Sn6Ge3Si5 (space group Cm), Sb substituting for Sn (site 2 of 6), 16.7% Sb
functional: DFT (r2SCAN)
density of states within about 0.4 eV of the Fermi level: 0.231 states/eV per atom

molybdenum
functional: DFT (PBE)
density of states within about 0.4 eV of the Fermi level: 0.651 states/eV per atom